Calculated properties

DFT (LDA) predicts that ordered BaZr₀.₅Ti₀.₅N₂ [P4mm, no. 99] (-1.2% biaxial strain in the (001) plane) has a V/N of 16.1 Å³/atom.
PET-OMat-S+D3(BJ) (machine-learned potential) predicts that YScIn₂N₄ [I4/mmm, no. 139] (at 16 GPa) has a V/N of 11.9 Å³/atom.
EAM (force field) predicts that Fe₄Pt₅ [I4/mmm, no. 139] (remark: doubtful: the cell is unstable against strain in DFT) has a C44 of 92.22 GPa, a νH of 0.372, a longitudinal sound velocity vl (polycrystalline) of 4.217 km/s, a transverse sound velocity vt of the polycrystalline aggregate of 1.905 km/s and a Debye temperature ΘD from the average sound velocity of 271.8 K.
vdW-DF predicts that Pd₂Tl₃ [P3̄m1, no. 164] (-2.4% biaxial strain in the (10-10) plane) has a V/N of 25.0 Å³/atom.
DFT (r2SCAN) gives Mg₄Hg₂Se₂TeS₃ [C2, no. 5] a reciprocal of the direction-averaged inverse hole effective mass of 0.493 mₑ, an isotropic shear modulus μ (Hill approximation) of 16.23 GPa, a Young's modulus (Voigt–Reuss–Hill average) of 44.05 GPa, a νH of 0.357 and a longitudinal sound velocity vl (polycrystalline) of 3.985 km/s.
WC gives MgZr3P [Pm-3m] a lowest zone-center optical phonon frequency (negative if imaginary) of 59.63 1/cm.
DFT (r2SCAN) gives SrHfO₃ [Imma, no. 74] (on the lattice of SrPtO3) (remark: without LO-TO splitting) a highest phonon wavenumber at q = 0 (without LO–TO splitting) of 909 1/cm.
DFT-PBEsol gives SrCa5P3At3 [Cm] (at 1.5 GPa) a static k value of 12.2.
DFT (r2SCAN) gives Ca₃BAsO₃ [P6₃/mmc, no. 194] (remark: without LO-TO splitting) a highest phonon wavenumber at q = 0 (without LO–TO splitting) of 1299 1/cm.
DFT (r2SCAN) gives NaLiZrSe₃ [C2/m, no. 12] (-0.8% biaxial strain in the (001) plane) an energy difference ΔE with respect to the unstrained lattice of 0.886 meV/atom and an average in-plane normal stress (+ tensile, − compressive) of -0.800 GPa.
PET-OMAD-S (machine-learned potential) gives BaSrSi [F-43m] a longitudinal sound velocity vl (polycrystalline) of 3.045 km/s, a transverse sound velocity vt of the polycrystalline aggregate of 1.552 km/s and a Debye temperature ΘD from the average sound velocity of 153.7 K.
r2SCAN+D3(BJ) predicts that TiTe₂ [P6₃mc, no. 186] (+4.5% biaxial strain in the (0001) plane) has a lattice strain Δd/d0 of the (0001) planes of -3.138 %.
DFT (r2SCAN) predicts that HgHfI₆ [R3̄, no. 148] (remark: doubtful) has an ε∞ (isotropic average) of 7.428 and a directionally averaged long-wavelength refractive index of 2.725.
DFT (r2SCAN) predicts that NaLiH₆PtO₆ [P3, no. 143] has a calculated energy gap of 3.10 eV.
DFT-PBEsol predicts that VCo3Ga4 [P4/mmm] has a V/N of 12.0 Å³/atom.
hybrid DFT (HSE06) gives zinc-blende SnC [F-43m] a calculated energy gap of 1.57 eV.
DFT-PBEsol predicts that CaMg3H4N4 [P2] (remark: doubtful) has a reciprocal of the direction-averaged inverse hole effective mass of 1.784 mₑ.
MACE-MPA-0 (machine-learned potential) gives Ag₂CaCl₄ [C2/m, no. 12] a lowest zone-center optical phonon frequency (negative if imaginary) of 33.12 1/cm.
hybrid DFT (HSE06) predicts that Ta₂V₃C₂N₃ [P3m1, no. 156] (remark: doubtful: it includes the strain energy of another functional's geometry) has an E_f of -0.80 eV per atom.
DFT (r2SCAN) predicts that Cu₃AuAl₄ [P4/mmm, no. 123] has a D(E) averaged from about 0.2 eV below to about 0.2 eV above EF of 0.270 states/eV per atom.
hybrid DFT (HSE06) gives Hf₆NiGe₂ [P6̄2m, no. 189] (+1% uniaxial strain along [0001], other dimensions held) a calculated energy gap of 0.00 eV.
hybrid DFT (HSE06) gives Hg4AsP7 [P1] (remark: doubtful) a reciprocal of the direction-averaged inverse hole effective mass of 0.454 mₑ.
DFT (r2SCAN) predicts that NaYRuH6 [F-43m] (-2.4% biaxial strain in the (111) plane, other dimensions held) has an energy difference ΔE with respect to the unstrained lattice of 6.302 meV/atom and an average in-plane normal stress (+ tensile, − compressive) of -4.689 GPa.
DFT (r2SCAN) gives RbVOBrCl₃ [P1, no. 1] an E_f of -1.79 eV per atom.
Experimentally, CuInTe2 (I-42d) has a formation enthalpy of -107.1 kJ/mol. TM predicts that CuInTe₂ [R3m, no. 160] (remark: doubtful: it includes the strain energy of another functional's geometry) has an E_f of -0.13 eV per atom.
EAM (force field) predicts that body-centered cubic Ta (-1.5% biaxial strain in the (111) plane) has an energy difference ΔE with respect to the unstrained lattice of 7.969 meV/atom and an average in-plane normal stress (+ tensile, − compressive) of -4.720 GPa.
MACE-MPA-0 (machine-learned potential) predicts that Ti₃O [Cmmm, no. 65] has an E_f of -1.41 eV per atom.
SCAN gives wurtzite CdTe [P63mc] (+1% uniaxial strain along [0001], other dimensions held) an energy difference ΔE with respect to the unstrained lattice of 0.683 meV/atom and a σ_uniaxial (tensile > 0) of 0.765 GPa.
PET-OMat-S (machine-learned potential) predicts that TaPtGe [P2₁/m, no. 11] has an E_f of -0.39 eV per atom.
DFT-PBEsol predicts that SrMoF₆ [R3̄, no. 148] has a transverse sound velocity vt of the polycrystalline aggregate of 2.429 km/s and a Debye temperature ΘD from the average sound velocity of 295.7 K.
DFT (r2SCAN) predicts that TiNbGaAl [Pmmm] (-1% biaxial strain in the (100) plane) has a lowest zone-center optical phonon frequency (negative if imaginary) of 165.7 1/cm.
DD-RSH-CAM+SOC predicts that ordered In₀.₇₅Ga₀.₂₅Se₀.₅S₀.₅ [R3m, no. 160] (+3% uniaxial strain along [11-20]) has a calculated Eg^dir of 1.507 eV.